BaZrS$_{3}$ (R$\bar{3}$c, rhombohedral) by MACE-MPA-0 (machine-learned potential) (remark: without LO-TO splitting) → top optical phonon 407 cm⁻¹
InGa (P21/m) by LDA → density of states within about 0.2 eV of the Fermi level 0.421 states/eV per atom, mean Fermi velocity 11.29 10⁵ m/s
ScSi2NbO8 (I-4m2) by TM → mean electron mass 1.95 electron masses
Lu$_{3}$Zr$_{2}$N$_{4}$ (P$\bar{3}$m1, trigonal) by r2SCAN → energy of formation -1.78 eV per atom
CdHg$_{2}$S$_{2}$Se (Cmc2$_{1}$, orthorhombic) by PBEsol → lowest optical phonon at the zone centre (negative if imaginary) 25.23 cm⁻¹
ordered In$_{0.5}$Al$_{0.5}$As$_{0.5}$Sb$_{0.5}$ (Pmm2, orthorhombic) by PBEsol → volume 28.3 Å³ per atom
TiZrMoIr (F$\bar{4}$3m, cubic) by r2SCAN → density 10.77 g/cm³, mean distance to the nearest neighbour 2.776 Å, lattice constant a 6.412 Å, mean distance from the Zr site to its 8 nearest neighbours 2.776 Å
LiBiF$_{6}$ (P312, trigonal) by r2SCAN → lowest optical phonon at the zone centre (negative if imaginary) 116.5 cm⁻¹
SrBi2O4 (R-3m), +1.5% uniaxial strain along [11-20] by GW (G₀W₀@HSE06) → theoretical band gap 3.50 eV
CO$_{2}$ (R$\bar{3}$c, rhombohedral) by r2SCAN+D3(BJ) → lowest optical phonon at the zone centre (negative if imaginary) 23.10 cm⁻¹
Bi3S3O2 (I4/mmm), +0.8% biaxial strain in the (001) plane by r2SCAN+D3(BJ) → energy relative to the unstrained cell 1.646 meV/atom, mean in-plane stress, positive in tension 1.591 GPa
NiCd$_{2}$Zn$_{3}$O$_{6}$ (R3, rhombohedral) by PET-OMat-S (machine-learned potential) → volume 13.7 Å³ per atom
TiMo$_{4}$Al$_{3}$ (I4/mmm, tetragonal), cell parameters taken from TiCu$_{4}$Al$_{3}$ by r2SCAN → density of states within about 0.2 eV of the Fermi level 1.008 states/eV per atom
In$_{5}$AsP$_{2}$SO$_{2}$ (Pmm2, orthorhombic) by MACE-MPA-0+D3(BJ) (machine-learned potential) (remark: doubtful: the cell and its end members may not have kept one structure) → energy of mixing from In5As3SO2 and In5P3SO2 in the Pmm2 structure -2.087 meV/atom
K$_{2}$GaScO$_{4}$ (P2/m, monoclinic) by RPA@r2SCAN → energy of formation -2.47 eV per atom
Co$_{2}$MnAl (P4/mmm, tetragonal) by r2SCAN (remark: without LO-TO splitting) → top optical phonon 378 cm⁻¹